[r2SCAN+rVV10] bromine-passivated silicon (001) surface with 2×1 periodicity, reaction H(g) + Br* → HBr(g) (abstraction by a radical) at a surface Si atom, surface cell area 2.36 nm² (remark: not checked against measurements): adsorption energy before reaction (negative if bound) = -0.09 eV, reaction energy (from the separated reactants to the separated products) = -0.36 eV, reaction energy (from the separated reactants to the adsorbed products, before desorption) = -0.62 eV, desorption energy of the gaseous product = 0.27 eV